Simulation summary

ordered GaP0.8As0.2 in R3m, +4.5% shear deformation between [0001] and [1-100]
functional: GFN1-xTB (tight binding)
elastic strain energy: 4.586 meV per atom
τ_shear: 1.411 GPa

Ge5Si5Sn2 in P3m1, uniaxially strained by +3% along [11-20]
functional: DFT (PBEsol)
elastic strain energy: 6.963 meV per atom
stress along the uniaxial loading direction (positive for tension): 3.146 GPa